Computed values

With r²SCAN, we obtain for Ag₃NbTe₂Se₂ (Cmm2, orthorhombic) (remark: signs depend on the cell's orientation) a second-harmonic coefficient (d31) of -13.2 pm/V, a second-harmonic coefficient (d33) of 10.1 pm/V and a second-harmonic coefficient (d32) of 2.48 pm/V. Calculations on TlSb₄F₁₃ (I4̄, tetragonal) with r²SCAN (remark: signs depend on the cell's orientation) yield a second-harmonic coefficient (d31) of 0.19 pm/V and a second-harmonic coefficient (d14) of 0.10 pm/V. With r²SCAN, we obtain for Li10B14O25Cl2 (F23) (remark: signs depend on the cell's orientation) a second-harmonic coefficient (d14) of -0.09 pm/V. Calculations on orthorhombic barium metasilicate with r²SCAN (remark: signs depend on the cell's orientation) yield a second-harmonic coefficient (d14) of 0.21 pm/V.